At the r²SCAN level, a free-standing [110] nanowire (d = 1.05 nm) of cubic PtAl2 (Fm-3m, cubic) (21 atoms per repeat, as Al14Pt7) (remark: partly reconstructed from the ideal cut) shows a mean change in bond length after relaxation, relative to the as-cut structure of -2.2 % and a maximum wire width measured from nucleus to nucleus of 8.1 angstrom. According to r²SCAN, a free-standing 1.15 nm diameter [100] nanowire of Al3Hf (I4/mmm) (D022 structure, 24 atoms per repeat, as Al18Hf6) (remark: partly reconstructed from the ideal cut) has a mean change in bond length after relaxation, relative to the as-cut structure of -1.4 % and a maximum wire width measured from nucleus to nucleus of 10.5 angstrom. At the r²SCAN level, a free-standing [001] nanowire (d = 0.92 nm) of orthorhombic HfSi2 (Cmcm, orthorhombic) (15 atoms per repeat, as Hf5Si10) (remark: partly reconstructed from the ideal cut; magnetic here, unlike the bulk, perhaps spuriously) shows a mean change in bond length after relaxation, relative to the as-cut structure of 2.8 % and a maximum wire width measured from nucleus to nucleus of 9.3 angstrom. At the r²SCAN level, a free-standing [100] nanowire (d = 1.71 nm) of tetragonal NbP (I41md, tetragonal) (48 atoms per repeat, as Nb24P24) (remark: magnetic here, unlike the bulk, perhaps spuriously) shows a mean change in bond length after relaxation, relative to the as-cut structure of -0.7 % and a maximum wire width measured from nucleus to nucleus of 16.5 angstrom. At the r²SCAN level, a free-standing [2-1-10] nanowire (d = 0.47 nm) of trigonal Cu2Al3 (P-3m1, trigonal) (5 atoms per repeat, as Al3Cu2) (remark: magnetic here, unlike the bulk, perhaps spuriously) shows a mean change in bond length after relaxation, relative to the as-cut structure of -3.6 % and a maximum wire width measured from nucleus to nucleus of 3.6 angstrom.